Calculated properties

compound & space group & theory & average distance from the Sn site to its 2 nearest neighbors [angstrom] \\
\hline
Ba$_{2}$SnO$_{2}$S$_{2}$ & P2$_{1}$/m & r2SCAN meta-GGA & 1.992 \\